DFT results

formula & symmetry & functional & result \\
\hline
intermetallic Rb4MgCdPb2 & C2/m & r²SCAN & electron density of states mass 0.19 m_e; effective density of conduction states at 300 K 2e+18 per cm³; distance to the next conduction band 0.03 eV; hole mass 1.2 m_e; hole density of states mass 1.5 m_e; effective density of valence states at 300 K 4.7e+19 per cm³ \\
TlZrTaO6 & P42nm & r²SCAN & electron density of states mass 0.85 m_e; effective density of conduction states at 300 K 2e+19 per cm³; distance to the next conduction band 0.64 eV; hole mass 2.2 m_e; hole density of states mass 2.1 m_e; effective density of valence states at 300 K 7.5e+19 per cm³ \\
K3HCl2 & Immm & r2SCAN+rVV10 & electron density of states mass 2.7 m_e; effective density of conduction states at 300 K 1.1e+20 per cm³; distance to the next conduction band 0.53 eV; hole mass 4.9 m_e; hole density of states mass 7.4 m_e; effective density of valence states at 300 K 5.1e+20 per cm³ \\
C24H32FeN2O10 & P-1 & r2SCAN+rVV10 & electron density of states mass 2.1 m_e; effective density of conduction states at 300 K 7.9e+19 per cm³; distance to the next conduction band of its spin 0.24 eV; distance to the conduction bottom of the other spin 0.07 eV; hole mass 21 m_e; hole density of states mass 7.5 m_e \\
Mg3Li2GeSi & R3m & r²SCAN & electron density of states mass 0.66 m_e; effective density of conduction states at 300 K 1.3e+19 per cm³; distance to the next conduction band 0.70 eV; hole mass 0.34 m_e; hole density of states mass 1.8 m_e; effective density of valence states at 300 K 6.2e+19 per cm³ \\
Ag3NbO4 (silver niobium oxide) & C2/c & r²SCAN & electron density of states mass 2.5 m_e; effective density of conduction states at 300 K 1e+20 per cm³; distance to the next conduction band 0.70 eV; hole mass 1.9 m_e; hole density of states mass 3.6 m_e; effective density of valence states at 300 K 1.7e+20 per cm³ \\
CaLa2S4 (calcium lanthanum sulfide) & Pnma & r2SCAN+rVV10 & electron density of states mass 0.73 m_e; effective density of conduction states at 300 K 1.6e+19 per cm³; distance to the next conduction band 0.18 eV; hole mass 1.3 m_e; hole density of states mass 2.6 m_e; effective density of valence states at 300 K 1e+20 per cm³ \\
VO2F & Cc & r²SCAN & electron density of states mass 9.6 m_e; effective density of conduction states at 300 K 7.5e+20 per cm³; distance to the next conduction band 0.04 eV; hole mass 7.9 m_e; hole density of states mass 9.4 m_e; effective density of valence states at 300 K 7.2e+20 per cm³ \\